First-principles data

Ni3SnN (space group Pm-3m) (+3% biaxial strain parallel to (111), zero out-of-plane strain) was studied in MACE-MPA-0 (machine-learned potential), where its energy relative to the unstrained cell equals 21.21 meV/atom and its mean in-plane stress, positive in tension equals 8.887 GPa.
Cs2RbAsF6 (space group Fm-3m) (uniaxially strained by -0.8% along [110]) was studied in mBEEF, where its energy relative to the unstrained cell equals 0.166 meV/atom and its uniaxial stress, positive in tension equals -0.232 GPa.
Within SCAN+rVV10, chalcopyrite cadmium silicon diarsenide (+3% [110]/[001] shear strain) is found to have an energy relative to the unstrained cell of 2.736 meV/atom and a shear stress of 1.435 GPa.
Within PBEsol, GaAlNP (space group R3m) ((0001) biaxial strain, ε = -0.5%) is found to have an energy relative to the unstrained cell of 0.563 meV/atom and a mean in-plane stress, positive in tension of -1.114 GPa.
Within PET-OMat-S (machine-learned potential), Ni2Co3Pd (space group P-6m2) ((11-20) biaxial strain, ε = -0.5%) is found to have an energy relative to the unstrained cell of 0.588 meV/atom and a mean in-plane stress, positive in tension of -1.607 GPa.
Within PBEsol, MgZnCd2Te4 (space group Cm) ((010) biaxial strain, ε = -3%) is found to have an energy relative to the unstrained cell of 12.49 meV/atom and a mean in-plane stress, positive in tension of -2.044 GPa.
Within PBEsol, LN-type zinc metatitanate (uniaxially strained by -4.5% along [0001]) is found to have an energy relative to the unstrained cell of 13.19 meV/atom and a uniaxial stress, positive in tension of -9.162 GPa.
SrPtTeO6 (space group P312) (-4.5% biaxial strain in the (0001) plane) was studied in LDA, where its energy relative to the unstrained cell equals 50.51 meV/atom and its mean in-plane stress, positive in tension equals -13.25 GPa.
BeCd3S4 (space group P-43m) ((001) biaxial strain, ε = +1%) was studied in MACE-MPA-0+D3(BJ) (machine-learned potential), where its energy relative to the unstrained cell equals 0.797 meV/atom and its mean in-plane stress, positive in tension equals 0.584 GPa.
Cd2Zn3Te5 (space group I-4m2) (+3.6% [100]/[001] shear strain) was studied in r2SCAN+SOC, where its energy relative to the unstrained cell equals 3.235 meV/atom and its shear stress equals 0.924 GPa.
tetragonal lead(II) titanate (space group P4mm) (uniaxially strained by +1% along [100]) was studied in mBEEF, where its energy relative to the unstrained cell equals 0.507 meV/atom and its uniaxial stress, positive in tension equals 1.307 GPa.
Within r2SCAN, CsH2I (space group Pmmn) (+2.4% biaxial strain in the (001) plane) is found to have an energy relative to the unstrained cell of 1.735 meV/atom and a mean in-plane stress, positive in tension of 0.347 GPa.
Within r2SCAN+D4, Ga2AlBP4 (space group Amm2) (uniaxially strained by -1.5% along [010]) is found to have an energy relative to the unstrained cell of 2.324 meV/atom and a uniaxial stress, positive in tension of -2.791 GPa.
HfSSe (space group P3m1) ((0001) biaxial strain, ε = -0.8%) was studied in r2SCAN+D3(BJ), where its energy relative to the unstrained cell equals 1.574 meV/atom and its mean in-plane stress, positive in tension equals -1.342 GPa.
Mg5ZnTe6 (space group P-31m) (uniaxially strained by -1% along [0001]) was studied in SG4, where its energy relative to the unstrained cell equals 0.650 meV/atom and its uniaxial stress, positive in tension equals -0.816 GPa.
Within LDA, Ca3Cd2Cu2As4 (space group P-3m1) (-2.25% biaxial strain in the (11-20) plane) is found to have an energy relative to the unstrained cell of 9.020 meV/atom and a mean in-plane stress, positive in tension of -3.174 GPa.
Within r2SCAN, foordite (tin niobate) ((001) biaxial strain, ε = -4.5%) is found to have an energy relative to the unstrained cell of 40.53 meV/atom and a mean in-plane stress, positive in tension of -11.53 GPa.
Within MEAM (force field), 10H-carborundum (space group P3m1) ((10-10) biaxial strain, ε = +1%) is found to have an energy relative to the unstrained cell of 3.104 meV/atom and a mean in-plane stress, positive in tension of 4.748 GPa.
Ac4Se3STe2 (space group Cm) (uniaxially strained by +0.5% along [010]) was studied in PBEsol, where its energy relative to the unstrained cell equals 0.112 meV/atom and its uniaxial stress, positive in tension equals 0.213 GPa.
Within r2SCAN+D3(BJ), BeSe (space group P4/nmm) (-1% uniaxial strain along [100]) is found to have an energy relative to the unstrained cell of 0.766 meV/atom and a uniaxial stress, positive in tension of -1.347 GPa.
rock-salt InN (space group Fm-3m) (+0.5% uniaxial strain along [111]) was studied in GFN1-xTB (tight binding), where its energy relative to the unstrained cell equals 0.180 meV/atom and its uniaxial stress, positive in tension equals 0.676 GPa.
Within EAM (force field), TiPtAl (space group P63/mmc) (+2.4% uniaxial deformation along [11-20], cell otherwise fixed) is found to have an energy relative to the unstrained cell of 5.153 meV/atom and a uniaxial stress, positive in tension of 4.158 GPa.
Within PBEsol, KSeO2F (space group P21/m) (-0.8% uniaxial strain along [100]) is found to have an energy relative to the unstrained cell of 0.149 meV/atom and a uniaxial stress, positive in tension of -0.327 GPa.
Within PET-MAD-S 1.6 (machine-learned potential), magnesium carbodiimide (space group R-3m) ((11-20) biaxial strain, ε = +2%) is found to have an energy relative to the unstrained cell of 7.425 meV/atom and a mean in-plane stress, positive in tension of 5.325 GPa.